Compound	Symmetry	Case	Functional	Remark	Average electron effective mass [mₑ]	experimental value
SrAl2TiO6	R32	-	PW91	-	1.39	-
Zn4GeS6	Cc	-	GGA-PBEsol	-	0.27	-
Tl3VSe4	I-43m	-	revPBE	-	1.64	-
MgGeO2	Cmc21	uniaxial strain ∥ [010]: +0.75%	DFT-LDA	-	0.40	-
PbSnNF	Amm2	-	SCAN	-	0.26	-
SbTiNbO6	P-1	+1% biaxial strain parallel to (001), zero out-of-plane strain	r²SCAN	doubtful	1.92	-
Zn5Se2Te3	I-4m2	-	DFT-LDA	-	0.09	-
Ga8TeSe7	P3m1	-2.4% biaxial strain parallel to (0001), zero out-of-plane strain	PBE+D3(BJ)	-	0.33	-
Zn4S2SeTe	Pmm2	(010) plane strained biaxially by -1%	GGA-PBEsol	-	0.12	-
zinc blende ZnS	F-43m	(001) plane strained biaxially by +2.4%	GGA-PBE	-	0.17	unstrained ZnS (zincblende, F-43m): electron mass 0.34 m_e (average mass at zone centre)
SnGeO4	Pnc2	+3% biaxial strain in the (001) plane	rev-vdW-DF2	-	0.14	-
PbZrO2Se	P4/mmm	-	r²SCAN	-	0.15	-